Relaxed structures from a DFT study of these cases:
- bis(cyclopentadienyl)dimethylhafnium adsorbed on a full inhibitor layer of trimethoxy(propyl)silane (bound by Si(nPr)(OMe)3 → SiC6H15O3* + ½ H2; 1.9 per nm²) on bare Ru(0001)
- the reaction HfCp2Me2 → C12H15Hf* + H* (by C-H scission; HfCp2Me2 = bis(cyclopentadienyl)dimethylhafnium) at a full inhibitor layer of trimethoxy(propyl)silane (bound by Si(nPr)(OMe)3 → SiC6H15O3* + ½ H2; 1.9 per nm²) on bare Ru(0001)
- the reaction [C6H15O3Si]* + HfCp2Me2 → Me* + [C6H15O3Si]Hf(C5H5)2Me* (HfCp2Me2 = bis(cyclopentadienyl)dimethylhafnium) at a full inhibitor layer of trimethoxy(propyl)silane (bound by Si(nPr)(OMe)3 → SiC6H15O3* + ½ H2; 1.9 per nm²) on bare Ru(0001)
- bis(cyclopentadienyl)dimethylhafnium adsorbed on a full inhibitor layer of trimethoxy(propyl)silane (bound by Si(nPr)(OMe)3 → SiC6H15O3* + ½ H2; 1.9 per nm²), less one molecule per cell, on bare Ru(0001)
- the reaction HfCp2Me2 → C12H15Hf* + H* (by C-H scission; HfCp2Me2 = bis(cyclopentadienyl)dimethylhafnium) at a full inhibitor layer of trimethoxy(propyl)silane (bound by Si(nPr)(OMe)3 → SiC6H15O3* + ½ H2; 1.9 per nm²), less one molecule per cell, on bare Ru(0001)
- the reaction [C6H15O3Si]* + HfCp2Me2 → Me* + [C6H15O3Si]Hf(C5H5)2Me* (HfCp2Me2 = bis(cyclopentadienyl)dimethylhafnium) at a full inhibitor layer of trimethoxy(propyl)silane (bound by Si(nPr)(OMe)3 → SiC6H15O3* + ½ H2; 1.9 per nm²), less one molecule per cell, on bare Ru(0001)

They can include metastable forms and reference structures, such as a clean host or a free molecule. Learned potentials proposed many of the starting structures, and made any amorphous part.

A slab (C24H46HfO6Ru100Si2), relaxed in r2SCAN+rVV10 with the first 50 atoms held:
179
Lattice="13.485 0 0 -6.7425 11.6784 0 0 0 27.5" pbc="T T F"
Ru 0 1.557 6
Ru 2.697 1.557 6
Ru 5.394 1.557 6
Ru 8.091 1.557 6
Ru 10.788 1.557 6
Ru -1.349 3.893 6
Ru 1.348 3.893 6
Ru 4.045 3.893 6
Ru 6.742 3.893 6
Ru 9.439 3.893 6
Ru -2.697 6.229 6
Ru 0 6.229 6
Ru 2.697 6.229 6
Ru 5.394 6.229 6
Ru 8.091 6.229 6
Ru -4.046 8.564 6
Ru -1.349 8.564 6
Ru 1.348 8.564 6
Ru 4.045 8.564 6
Ru 6.742 8.564 6
Ru -5.394 10.9 6
Ru -2.697 10.9 6
Ru 0 10.9 6
Ru 2.697 10.9 6
Ru 5.394 10.9 6
Ru 1.348 0.779 8.126
Ru 4.045 0.779 8.126
Ru 6.742 0.779 8.126
Ru 9.439 0.779 8.126
Ru 12.136 0.779 8.126
Ru 0 3.114 8.126
Ru 2.697 3.114 8.126
Ru 5.394 3.114 8.126
Ru 8.091 3.114 8.126
Ru 10.788 3.114 8.126
Ru -1.349 5.45 8.126
Ru 1.348 5.45 8.126
Ru 4.045 5.45 8.126
Ru 6.742 5.45 8.126
Ru 9.439 5.45 8.126
Ru -2.697 7.786 8.126
Ru 0 7.786 8.126
Ru 2.697 7.786 8.126
Ru 5.394 7.786 8.126
Ru 8.091 7.786 8.126
Ru -4.046 10.121 8.126
Ru -1.349 10.121 8.126
Ru 1.348 10.121 8.126
Ru 4.045 10.121 8.126
Ru 6.742 10.121 8.126
Ru 0 1.551 10.242
Ru 5.403 1.552 10.247
Ru 9.443 3.895 10.248
Ru -2.689 6.222 10.236
Ru 5.391 6.23 10.248
Ru 8.089 6.232 10.25
Ru 4.047 8.558 10.235
Ru 6.737 8.565 10.247
Ru -5.393 10.899 10.248
Ru 5.397 10.902 10.233
Ru 2.696 1.562 10.252
Ru 8.089 1.553 10.26
Ru 10.79 1.559 10.253
Ru -1.343 3.895 10.25
Ru 1.347 3.895 10.264
Ru 4.043 3.893 10.261
Ru 6.741 3.89 10.257
Ru -0.002 6.226 10.252
Ru 2.7 6.23 10.252
Ru -4.051 8.562 10.261
Ru -1.346 8.568 10.253
Ru 1.349 8.562 10.261
Ru -2.692 10.9 10.251
Ru 0.006 10.905 10.26
Ru 2.692 10.902 10.275
Ru 1.366 0.783 12.287
Ru 4.01 0.785 12.291
Ru 9.472 0.801 12.34
Ru 12.146 0.779 12.266
Ru 0 3.08 12.336
Ru 2.724 3.099 12.283
Ru 5.369 3.13 12.311
Ru 10.773 3.118 12.269
Ru 8.109 3.153 12.288
Ru 4.041 5.44 12.295
Ru 6.73 5.406 12.288
Ru 9.422 5.432 12.281
Ru -1.383 5.458 12.349
Ru -2.69 7.795 12.304
Ru 0.005 7.802 12.275
Ru 2.703 7.773 12.274
Ru 8.097 7.781 12.325
Ru -1.366 10.105 12.286
Ru 1.348 10.088 12.347
Ru 4.051 10.119 12.265
Ru -3.997 10.164 12.291
Ru 6.718 0.805 12.359
Ru 1.373 5.466 12.352
Ru 5.386 7.765 12.436
Ru 6.749 10.144 12.411
H -2.709 7.4 14.413
C 6.301 7.477 14.445
C 7.473 9.559 14.415
C 6.499 0.826 14.537
H 5.398 2.716 14.518
C -1.643 5.507 14.507
C 7.662 8.085 14.454
C 5.305 8.557 14.5
C 6.036 9.853 14.485
O 9.46 0.787 14.59
O -0.06 3.102 14.616
O 1.478 10.182 14.615
H 5.705 0.076 14.683
H 7.897 3.268 14.726
H -2.517 4.877 14.733
O 1.239 5.495 14.68
H 6.119 6.474 14.813
H -1.002 7.544 14.797
H -5.245 10.244 14.751
H 1.288 8.171 14.931
H 4.295 8.457 14.874
H 5.604 10.774 14.853
H 0.484 1.157 14.959
H 11.411 1.222 15.05
H 1.829 2.305 15.012
C -1.881 6.927 15.008
H 8.492 7.628 14.986
Si 8.049 0.09 15.121
H 10.301 2.6 15.106
Si -0.148 4.695 15.127
H 3.074 6.304 15.069
C 6.087 2.15 15.189
C 0.782 2.156 15.295
H 2.989 4.554 15.309
C 10.407 1.537 15.35
C 2.449 5.494 15.453
C 1.083 9.102 15.467
C 7.231 3.069 15.583
H 0.012 9.156 15.686
H 6.865 4.04 15.922
H 5.465 1.951 16.075
H 10.242 1.37 16.417
H 0.665 2.254 16.376
H 7.841 2.639 16.385
H 1.649 9.141 16.401
H 3.825 10.285 16.42
H 2.209 5.643 16.507
C -2.274 7.079 16.477
H -4.152 9.449 16.52
H 7.816 6.152 16.621
Hf 6.598 8.719 16.634
H -3.186 6.519 16.703
H -2.458 8.126 16.724
O 8.283 0.054 16.75
O 0.013 4.607 16.771
H -1.478 6.712 17.129
C -4.953 9.685 17.227
C 4.437 9.899 17.221
H -2.004 4.355 17.252
C 7.123 6.647 17.31
H -5.02 10.778 17.286
H -0.452 11.412 17.298
H 6.256 5.986 17.427
H -0.971 2.941 17.543
H 3.69 7.814 17.462
C -1.008 4.036 17.574
C 7.254 0.028 17.725
H 5.794 11.603 17.668
C 4.366 8.598 17.771
C 5.47 10.595 17.883
H 7.142 1.018 18.176
H -4.633 9.336 18.216
H 7.613 6.694 18.29
H 0.786 10.992 18.505
H -0.856 4.359 18.605
C 5.337 8.503 18.798
C 6.021 9.735 18.864
H 5.531 7.634 19.405
H 6.835 9.976 19.529

A slab (C24H46HfO6Ru100Si2), relaxed in r2SCAN+rVV10 with the first 50 atoms held:
179
Lattice="13.485 0 0 -6.7425 11.6784 0 0 0 27.5" pbc="T T F"
Ru 0 1.557 6
Ru 2.697 1.557 6
Ru 5.394 1.557 6
Ru 8.091 1.557 6
Ru 10.788 1.557 6
Ru -1.349 3.893 6
Ru 1.348 3.893 6
Ru 4.045 3.893 6
Ru 6.742 3.893 6
Ru 9.439 3.893 6
Ru -2.697 6.229 6
Ru 0 6.229 6
Ru 2.697 6.229 6
Ru 5.394 6.229 6
Ru 8.091 6.229 6
Ru -4.046 8.564 6
Ru -1.349 8.564 6
Ru 1.348 8.564 6
Ru 4.045 8.564 6
Ru 6.742 8.564 6
Ru -5.394 10.9 6
Ru -2.697 10.9 6
Ru 0 10.9 6
Ru 2.697 10.9 6
Ru 5.394 10.9 6
Ru 1.348 0.779 8.126
Ru 4.045 0.779 8.126
Ru 6.742 0.779 8.126
Ru 9.439 0.779 8.126
Ru 12.136 0.779 8.126
Ru 0 3.114 8.126
Ru 2.697 3.114 8.126
Ru 5.394 3.114 8.126
Ru 8.091 3.114 8.126
Ru 10.788 3.114 8.126
Ru -1.349 5.45 8.126
Ru 1.348 5.45 8.126
Ru 4.045 5.45 8.126
Ru 6.742 5.45 8.126
Ru 9.439 5.45 8.126
Ru -2.697 7.786 8.126
Ru 0 7.786 8.126
Ru 2.697 7.786 8.126
Ru 5.394 7.786 8.126
Ru 8.091 7.786 8.126
Ru -4.046 10.121 8.126
Ru -1.349 10.121 8.126
Ru 1.348 10.121 8.126
Ru 4.045 10.121 8.126
Ru 6.742 10.121 8.126
Ru -0.003 1.551 10.248
Ru 5.401 1.554 10.244
Ru -2.69 6.222 10.235
Ru 5.392 6.225 10.244
Ru 8.09 6.226 10.249
Ru -1.345 8.567 10.246
Ru 6.738 8.572 10.24
Ru -5.402 10.899 10.25
Ru 0.004 10.905 10.247
Ru 5.4 10.902 10.243
Ru 2.695 1.561 10.254
Ru 8.09 1.554 10.253
Ru 10.788 1.556 10.261
Ru -1.345 3.895 10.252
Ru 1.346 3.895 10.264
Ru 4.04 3.896 10.261
Ru 6.744 3.893 10.255
Ru 9.445 3.894 10.253
Ru -0.002 6.224 10.257
Ru 2.7 6.23 10.254
Ru -4.052 8.564 10.259
Ru 1.349 8.563 10.263
Ru 4.052 8.56 10.251
Ru -2.696 10.901 10.25
Ru 2.693 10.902 10.277
Ru 1.359 0.783 12.293
Ru 4.007 0.785 12.292
Ru 6.703 0.799 12.343
Ru 12.141 0.774 12.281
Ru -0.004 3.086 12.337
Ru 2.718 3.094 12.282
Ru 5.37 3.133 12.311
Ru 10.77 3.119 12.28
Ru 8.117 3.158 12.282
Ru 4.041 5.442 12.292
Ru 6.745 5.401 12.295
Ru 9.434 5.425 12.288
Ru -2.689 7.805 12.29
Ru 0.008 7.799 12.276
Ru 2.703 7.781 12.277
Ru 8.11 7.783 12.306
Ru -1.376 10.112 12.275
Ru 1.34 10.102 12.336
Ru 4.047 10.134 12.275
Ru -4.001 10.164 12.286
Ru 9.46 0.802 12.354
Ru -1.376 5.474 12.358
Ru 1.384 5.463 12.35
Ru 5.378 7.775 12.38
Ru 6.733 10.144 12.459
H 5.455 2.869 14.359
C 6.599 7.348 14.393
H -2.35 7.667 14.434
C 7.873 8.084 14.444
C 7.531 9.53 14.447
C 6.416 0.908 14.499
C -1.505 5.659 14.523
C 5.497 8.292 14.524
C 6.068 9.662 14.539
O 9.34 0.757 14.642
O -0.084 3.139 14.605
O 1.207 10.161 14.605
H 5.53 0.291 14.715
O 1.344 5.457 14.676
H 6.525 6.3 14.661
H -0.615 7.634 14.701
H -2.436 5.147 14.806
H 1.994 8.28 14.808
H -5.251 10.29 14.758
H 3.316 5.927 14.944
H 8.785 7.678 14.873
H 4.525 8.042 14.916
H 1.629 2.018 14.979
C 6.193 2.326 15.016
H 7.114 2.921 14.95
C -1.547 7.112 14.984
H 5.547 10.51 14.972
Si 7.9 0.077 15.12
H 0.084 1.154 15.055
H 11.23 1.368 15.133
Si -0.078 4.728 15.132
H 9.995 2.637 15.208
C 0.587 2.09 15.314
H 2.921 4.242 15.311
C 2.069 9.253 15.307
H 3.102 9.606 15.262
C 10.201 1.585 15.431
C 2.569 5.274 15.404
H 1.758 9.165 16.349
H 0.548 2.276 16.389
C 5.598 2.427 16.419
H 10.046 1.374 16.49
H 4.669 1.852 16.482
H 2.413 5.533 16.452
C -1.808 7.341 16.473
H -3.718 9.738 16.506
H 5.374 3.467 16.674
H 8.037 5.932 16.727
H -1.861 8.409 16.701
Hf 6.862 8.555 16.651
H -5.68 11.552 16.747
O 8.091 0.018 16.758
O 0.089 4.616 16.773
H -2.755 6.879 16.769
H 6.285 5.842 16.857
H -1.013 6.906 17.081
H 4.144 7.863 17.081
H 6.292 2.042 17.167
H -1.949 4.498 17.222
C 7.165 6.403 17.198
C -4.503 9.726 17.249
H -0.642 11.194 17.163
H 4.284 9.6 17.356
C -5.544 10.683 17.373
C 4.789 8.638 17.51
C -0.974 4.172 17.6
C 0.353 11.166 17.62
H -0.983 3.078 17.674
H 0.59 10.131 17.883
H 7.25 6.241 18.277
C -4.688 8.754 18.257
H -4.075 7.881 18.417
H 7.07 0.08 18.536
C 7.12 10.297 18.455
H -0.832 4.585 18.599
H 4.814 8.472 18.593
H 6.23 10.807 18.79
C 7.643 9.102 18.993
H 7.213 8.53 19.801

A slab (C24H46HfO6Ru100Si2), relaxed in r2SCAN+rVV10 with the first 50 atoms held:
179
Lattice="13.485 0 0 -6.7425 11.6784 0 0 0 27.5" pbc="T T F"
Ru 0 1.557 6
Ru 2.697 1.557 6
Ru 5.394 1.557 6
Ru 8.091 1.557 6
Ru 10.788 1.557 6
Ru -1.349 3.893 6
Ru 1.348 3.893 6
Ru 4.045 3.893 6
Ru 6.742 3.893 6
Ru 9.439 3.893 6
Ru -2.697 6.229 6
Ru 0 6.229 6
Ru 2.697 6.229 6
Ru 5.394 6.229 6
Ru 8.091 6.229 6
Ru -4.046 8.564 6
Ru -1.349 8.564 6
Ru 1.348 8.564 6
Ru 4.045 8.564 6
Ru 6.742 8.564 6
Ru -5.394 10.9 6
Ru -2.697 10.9 6
Ru 0 10.9 6
Ru 2.697 10.9 6
Ru 5.394 10.9 6
Ru 1.348 0.779 8.126
Ru 4.045 0.779 8.126
Ru 6.742 0.779 8.126
Ru 9.439 0.779 8.126
Ru 12.136 0.779 8.126
Ru 0 3.114 8.126
Ru 2.697 3.114 8.126
Ru 5.394 3.114 8.126
Ru 8.091 3.114 8.126
Ru 10.788 3.114 8.126
Ru -1.349 5.45 8.126
Ru 1.348 5.45 8.126
Ru 4.045 5.45 8.126
Ru 6.742 5.45 8.126
Ru 9.439 5.45 8.126
Ru -2.697 7.786 8.126
Ru 0 7.786 8.126
Ru 2.697 7.786 8.126
Ru 5.394 7.786 8.126
Ru 8.091 7.786 8.126
Ru -4.046 10.121 8.126
Ru -1.349 10.121 8.126
Ru 1.348 10.121 8.126
Ru 4.045 10.121 8.126
Ru 6.742 10.121 8.126
Ru 5.403 1.547 10.243
Ru -0.011 1.565 10.244
Ru 2.702 1.569 10.231
Ru 6.747 3.895 10.238
Ru 9.449 3.879 10.239
Ru -2.687 6.223 10.24
Ru 2.694 6.234 10.244
Ru 5.401 6.235 10.24
Ru 8.081 6.241 10.234
Ru -1.344 8.572 10.237
Ru 4.04 8.57 10.243
Ru -5.397 10.88 10.229
Ru -2.701 10.895 10.248
Ru 0.008 10.907 10.247
Ru 8.084 1.557 10.252
Ru 10.786 1.555 10.263
Ru -1.345 3.896 10.256
Ru 1.341 3.896 10.259
Ru 4.034 3.891 10.253
Ru -0.003 6.22 10.258
Ru -4.065 8.567 10.288
Ru 1.349 8.565 10.26
Ru 6.749 8.58 10.289
Ru 2.694 10.904 10.273
Ru 5.409 10.891 10.265
Ru 1.352 0.809 12.289
Ru 4.051 0.805 12.265
Ru 9.46 0.806 12.349
Ru 12.101 0.79 12.273
Ru -0.008 3.099 12.348
Ru 2.716 3.104 12.276
Ru 5.369 3.131 12.299
Ru 8.099 3.138 12.267
Ru 10.782 3.117 12.28
Ru 4.042 5.409 12.271
Ru 6.71 5.41 12.267
Ru 9.401 5.435 12.296
Ru -2.666 7.821 12.266
Ru 0.013 7.8 12.277
Ru 2.676 7.796 12.277
Ru -1.358 10.117 12.263
Ru 1.347 10.112 12.339
Ru 4.047 10.132 12.287
Ru 6.705 0.813 12.35
Ru -1.367 5.476 12.361
Ru 1.381 5.463 12.355
Ru 8.136 7.722 12.448
Ru 5.389 7.787 12.378
Ru -4.015 10.099 12.353
Ru 6.726 10.132 12.471
H 4.189 7.197 13.631
H 1.332 0.843 13.979
C -5.529 11.27 14.025
H 9.152 5.498 14.118
C 8.75 6.596 14.191
H 5.452 2.926 14.364
H -2.191 7.81 14.42
C 6.424 0.97 14.51
C -1.442 5.754 14.509
C 5.01 7.544 14.525
H -0.447 7.683 14.504
H -3.349 10.909 14.549
O 1.193 10.23 14.609
H 5.546 0.346 14.743
O 9.357 0.808 14.655
O 1.368 5.516 14.707
H 5.816 11.41 14.716
O -0.017 3.205 14.833
H -3.959 7.056 14.804
H 1.96 8.347 14.848
C -4.395 10.745 14.799
C 6.779 10.932 14.846
H 3.316 4.879 14.946
H -2.379 5.309 14.862
H 7.946 6.28 14.891
C -1.375 7.228 14.909
C 6.189 2.387 15.023
H 7.109 2.986 14.955
H 5.851 5.54 15.032
H 4.295 9.587 15.033
Si 7.911 0.135 15.128
H 11.148 1.714 15.075
H 1.889 2.407 15.121
Hf 7.144 8.391 15.062
H 9.737 2.774 15.212
Si -0.054 4.829 15.197
C 10.111 1.764 15.413
C 5.573 6.531 15.372
C 4.727 8.656 15.375
C 2.574 5.478 15.484
C 1.578 9.154 15.479
C 0.919 2.444 15.629
H 2.945 6.494 15.598
H 0.524 1.439 15.752
H 0.706 8.805 16.029
C -4.836 10.359 16.065
C 7.245 10.487 16.135
H 2.348 9.477 16.178
C 5.592 2.486 16.425
C -1.448 7.554 16.404
H 10.034 1.529 16.476
H 4.671 1.898 16.488
H 2.378 5.049 16.468
H 1.045 2.903 16.61
H -1.6 8.627 16.559
H 5.346 3.522 16.676
C 5.641 7.027 16.687
C 5.125 8.338 16.69
O 8.103 0.085 16.768
H -4.042 7.933 16.812
O 0.041 4.896 16.85
H -2.281 7.027 16.87
H -0.538 7.249 16.923
C 8.389 7.674 16.907
H -4.197 10.058 16.88
H 6.658 10.461 17.039
H 8.35 6.59 17.064
H 6.289 2.111 17.177
H -0.615 11.213 17.181
H -1.988 4.639 17.274
H 6.044 6.509 17.543
C -0.998 4.356 17.649
H 5.054 8.981 17.555
H -0.941 3.261 17.681
C 0.375 11.256 17.651
H 8.031 8.148 17.829
H 0.648 10.25 17.982
H 7.053 0.228 18.525
H -0.889 4.742 18.663

A slab (C24H46HfO6Ru100Si2), relaxed in r2SCAN+rVV10 with the first 50 atoms held:
179
Lattice="13.485 0 0 -6.7425 11.6784 0 0 0 27.5" pbc="T T F"
Ru 0 1.557 6
Ru 2.697 1.557 6
Ru 5.394 1.557 6
Ru 8.091 1.557 6
Ru 10.788 1.557 6
Ru -1.349 3.893 6
Ru 1.348 3.893 6
Ru 4.045 3.893 6
Ru 6.742 3.893 6
Ru 9.439 3.893 6
Ru -2.697 6.229 6
Ru 0 6.229 6
Ru 2.697 6.229 6
Ru 5.394 6.229 6
Ru 8.091 6.229 6
Ru -4.046 8.564 6
Ru -1.349 8.564 6
Ru 1.348 8.564 6
Ru 4.045 8.564 6
Ru 6.742 8.564 6
Ru -5.394 10.9 6
Ru -2.697 10.9 6
Ru 0 10.9 6
Ru 2.697 10.9 6
Ru 5.394 10.9 6
Ru 1.348 0.779 8.126
Ru 4.045 0.779 8.126
Ru 6.742 0.779 8.126
Ru 9.439 0.779 8.126
Ru 12.136 0.779 8.126
Ru 0 3.114 8.126
Ru 2.697 3.114 8.126
Ru 5.394 3.114 8.126
Ru 8.091 3.114 8.126
Ru 10.788 3.114 8.126
Ru -1.349 5.45 8.126
Ru 1.348 5.45 8.126
Ru 4.045 5.45 8.126
Ru 6.742 5.45 8.126
Ru 9.439 5.45 8.126
Ru -2.697 7.786 8.126
Ru 0 7.786 8.126
Ru 2.697 7.786 8.126
Ru 5.394 7.786 8.126
Ru 8.091 7.786 8.126
Ru -4.046 10.121 8.126
Ru -1.349 10.121 8.126
Ru 1.348 10.121 8.126
Ru 4.045 10.121 8.126
Ru 6.742 10.121 8.126
Ru 2.695 1.559 10.247
Ru 5.399 1.553 10.241
Ru -2.689 6.22 10.234
Ru 2.699 6.228 10.249
Ru -1.345 8.568 10.248
Ru 6.746 8.576 10.244
Ru -2.692 10.9 10.241
Ru 0.004 10.907 10.248
Ru 5.398 10.909 10.244
Ru -0.004 1.556 10.257
Ru 8.089 1.554 10.252
Ru 10.786 1.557 10.258
Ru -1.344 3.894 10.254
Ru 1.347 3.895 10.262
Ru 4.04 3.896 10.262
Ru 6.74 3.894 10.252
Ru 9.444 3.895 10.251
Ru -0.002 6.227 10.252
Ru 5.39 6.228 10.251
Ru 8.092 6.226 10.254
Ru -4.052 8.562 10.263
Ru 1.349 8.564 10.258
Ru 4.046 8.567 10.251
Ru -5.402 10.902 10.252
Ru 2.691 10.904 10.266
Ru 1.365 0.76 12.306
Ru 4.012 0.778 12.283
Ru 6.701 0.814 12.343
Ru 9.454 0.798 12.349
Ru 12.135 0.763 12.305
Ru 0.008 3.094 12.34
Ru 2.718 3.1 12.28
Ru 5.365 3.129 12.311
Ru 10.772 3.114 12.277
Ru 8.106 3.153 12.282
Ru 4.056 5.446 12.292
Ru 6.742 5.409 12.292
Ru 9.423 5.427 12.283
Ru -1.376 5.46 12.349
Ru 1.38 5.474 12.345
Ru -2.686 7.798 12.292
Ru 0.005 7.805 12.272
Ru 2.706 7.793 12.272
Ru 5.385 7.778 12.334
Ru 8.098 7.767 12.322
Ru -3.991 10.148 12.289
Ru -1.373 10.106 12.278
Ru 1.346 10.098 12.345
Ru 4.031 10.12 12.28
Ru 6.743 10.107 12.456
H 6.722 11.669 13.423
C 6.801 8.748 14.032
H 5.278 2.803 14.397
H -2.621 7.444 14.411
C 6.365 0.886 14.495
C -1.578 5.543 14.511
O 9.337 0.827 14.61
O 0.076 3.16 14.637
O 1.295 5.571 14.639
C 7.969 8.038 14.609
H -4.502 8.418 14.61
O 1.206 10.234 14.596
H 5.581 0.127 14.651
C 5.654 8.071 14.654
H 4.644 8.454 14.651
H 7.717 3.377 14.811
H -2.45 4.922 14.765
H -0.919 7.59 14.802
H 1.05 1.371 14.924
H 2.121 2.776 14.879
H 11.186 1.603 15.011
H 3.018 6.603 15.011
C -1.8 6.969 15.01
Si 7.903 0.145 15.111
C 5.913 2.212 15.113
H 9.852 2.769 15.124
Si -0.069 4.757 15.127
H 1.053 8.265 15.133
H -4.707 10.96 15.085
C 1.151 2.409 15.238
H 2.696 8.925 15.169
C 10.158 1.742 15.35
H 3.146 4.858 15.266
C 2.497 5.728 15.405
C 1.649 9.14 15.398
H 4.342 10.686 15.359
C 6.117 7.039 15.53
C 7.506 7.006 15.488
C 7.013 3.129 15.619
H 5.201 2.01 15.927
H 6.602 4.079 15.969
H 8.14 6.34 16.055
H 5.485 6.398 16.131
C -4.774 10.604 16.123
H 12.947 0.669 16.266
H 1.102 2.491 16.326
H -3.883 9.982 16.29
C 4.817 10.621 16.331
H 10.07 1.534 16.416
H 7.575 2.672 16.44
H 2.246 5.856 16.459
C -2.193 7.116 16.478
Hf 6.913 9.303 16.456
H 1.543 9.381 16.457
O 8.092 0.106 16.745
H -3.062 6.495 16.712
H -2.445 8.153 16.715
O 0.123 4.712 16.767
H -4.689 11.474 16.782
C 5.796 11.514 16.814
H -1.374 6.806 17.131
H -0.471 10.861 17.223
H -1.849 4.317 17.33
H 3.921 8.798 17.264
C 4.604 9.633 17.327
H -0.722 2.955 17.504
C -0.822 4.043 17.59
C 0.249 11.585 17.621
H 6.466 0.85 17.801
H 8.813 7.784 17.872
C 6.19 11.085 18.102
C 7.873 8.246 18.19
C 5.447 9.929 18.422
H -0.636 4.33 18.625
H 7.258 7.45 18.625
H 0.635 11.211 18.57
H -6.527 11.534 18.713
H 8.111 8.95 18.995
H 5.534 9.352 19.329

A slab (C24H46HfO6Ru100Si2), relaxed in r2SCAN+rVV10 with the first 50 atoms held:
179
Lattice="13.485 0 0 -6.7425 11.6784 0 0 0 27.5" pbc="T T F"
Ru 0 1.557 6
Ru 2.697 1.557 6
Ru 5.394 1.557 6
Ru 8.091 1.557 6
Ru 10.788 1.557 6
Ru -1.349 3.893 6
Ru 1.348 3.893 6
Ru 4.045 3.893 6
Ru 6.742 3.893 6
Ru 9.439 3.893 6
Ru -2.697 6.229 6
Ru 0 6.229 6
Ru 2.697 6.229 6
Ru 5.394 6.229 6
Ru 8.091 6.229 6
Ru -4.046 8.564 6
Ru -1.349 8.564 6
Ru 1.348 8.564 6
Ru 4.045 8.564 6
Ru 6.742 8.564 6
Ru -5.394 10.9 6
Ru -2.697 10.9 6
Ru 0 10.9 6
Ru 2.697 10.9 6
Ru 5.394 10.9 6
Ru 1.348 0.779 8.126
Ru 4.045 0.779 8.126
Ru 6.742 0.779 8.126
Ru 9.439 0.779 8.126
Ru 12.136 0.779 8.126
Ru 0 3.114 8.126
Ru 2.697 3.114 8.126
Ru 5.394 3.114 8.126
Ru 8.091 3.114 8.126
Ru 10.788 3.114 8.126
Ru -1.349 5.45 8.126
Ru 1.348 5.45 8.126
Ru 4.045 5.45 8.126
Ru 6.742 5.45 8.126
Ru 9.439 5.45 8.126
Ru -2.697 7.786 8.126
Ru 0 7.786 8.126
Ru 2.697 7.786 8.126
Ru 5.394 7.786 8.126
Ru 8.091 7.786 8.126
Ru -4.046 10.121 8.126
Ru -1.349 10.121 8.126
Ru 1.348 10.121 8.126
Ru 4.045 10.121 8.126
Ru 6.742 10.121 8.126
Ru 5.404 1.559 10.243
Ru 8.092 1.557 10.235
Ru 9.441 3.892 10.25
Ru -2.689 6.222 10.239
Ru 2.699 6.223 10.244
Ru 1.342 8.557 10.248
Ru 4.047 8.563 10.244
Ru 6.745 8.573 10.243
Ru -2.698 10.895 10.247
Ru 5.398 10.909 10.245
Ru -0.006 1.552 10.26
Ru 2.689 1.559 10.251
Ru 10.782 1.555 10.262
Ru -1.348 3.892 10.253
Ru 1.345 3.896 10.262
Ru 4.038 3.891 10.251
Ru 6.742 3.89 10.254
Ru -0.002 6.225 10.254
Ru 5.39 6.226 10.251
Ru 8.092 6.228 10.256
Ru -4.049 8.566 10.267
Ru -1.346 8.57 10.261
Ru -5.397 10.902 10.251
Ru 0.004 10.909 10.251
Ru 2.692 10.909 10.261
Ru 1.349 0.756 12.303
Ru 4.011 0.802 12.297
Ru 6.689 0.768 12.34
Ru 12.117 0.766 12.31
Ru 0.002 3.093 12.338
Ru 2.721 3.116 12.28
Ru 5.385 3.144 12.294
Ru 8.084 3.14 12.286
Ru 10.769 3.101 12.28
Ru 4.058 5.43 12.29
Ru 6.744 5.398 12.294
Ru 9.416 5.424 12.283
Ru -1.38 5.454 12.348
Ru 1.378 5.473 12.346
Ru -2.696 7.787 12.297
Ru 0.006 7.793 12.274
Ru 2.707 7.776 12.262
Ru 5.38 7.775 12.332
Ru 8.096 7.77 12.329
Ru -4.012 10.134 12.291
Ru -1.339 10.138 12.328
Ru 1.39 10.066 12.325
Ru 4.037 10.126 12.271
Ru 9.432 0.803 12.356
Ru 6.744 10.105 12.444
H 6.717 11.668 13.408
C 6.747 8.755 14.022
C 6.044 0.046 14.278
H -0.997 10.619 14.288
H 4.035 0.979 14.379
H -2.735 7.36 14.395
C -1.614 5.509 14.508
O 1.538 10.088 14.544
O 0.061 3.157 14.631
C 7.906 8.076 14.642
H -4.563 8.449 14.624
H 4.578 8.469 14.621
O 9.001 0.886 14.654
H -2.466 4.852 14.744
O 1.278 5.57 14.656
C 5.592 8.097 14.655
H 5.713 2.831 14.769
H -1.044 7.577 14.807
H 0.992 1.348 14.935
H 2.095 2.727 14.86
H 3.192 6.24 14.888
C 4.945 0.81 15.019
C -1.901 6.923 15.006
H 2.438 8.312 14.97
H -4.711 10.975 14.977
Si 0.977 11.579 15.032
H 10.471 2.22 15.127
Si -0.092 4.752 15.128
C 1.12 2.388 15.233
H 8.82 2.875 15.239
H 4.033 10.549 15.234
H 0.704 8.355 15.323
C 9.448 2 15.44
C 2.473 5.638 15.449
C 1.631 8.933 15.368
C 5.367 2.161 15.57
H 2.901 4.645 15.597
C 6.048 7.117 15.59
C 7.438 7.094 15.569
H 12.564 0.747 15.701
H 4.535 0.187 15.823
C -4.839 10.692 16.032
H 4.537 2.654 16.082
H 5.416 6.502 16.217
H 8.065 6.468 16.184
C 4.584 10.654 16.159
H 6.192 2.057 16.283
H 1.08 2.482 16.322
H -3.988 10.043 16.285
H 2.244 6.092 16.416
H 1.85 9.231 16.395
Hf 6.791 9.472 16.369
C 5.534 11.664 16.41
H 9.422 1.733 16.498
C -2.32 7.06 16.468
H -4.742 11.598 16.637
H -3.164 6.404 16.695
H -2.623 8.086 16.695
O 0.988 11.623 16.673
O 0.092 4.704 16.768
H -0.643 10.33 16.936
H -1.498 6.79 17.135
H -1.886 4.322 17.318
C 4.51 9.829 17.311
H 3.89 8.952 17.433
H -0.777 2.945 17.476
C -0.027 11.051 17.485
C -0.863 4.033 17.58
C 6.041 11.477 17.719
H 6.062 0.157 17.876
H 8.632 8.002 17.926
H 0.064 0.391 18.196
C 7.708 8.526 18.19
C 5.399 10.351 18.279
H 0.449 10.537 18.323
H -0.679 4.304 18.619
H 7.057 7.797 18.686
H 7.966 9.29 18.932
H 5.58 9.94 19.259
